VCrP$_2$Se$_8$ (No. 5) was studied in r2SCAN+rVV10, where its volume equals 23.7 Å³ per atom.

Within PBE+D3(BJ), MoSeTe (No. 160) is found to have a volume of 21.9 Å³ per atom.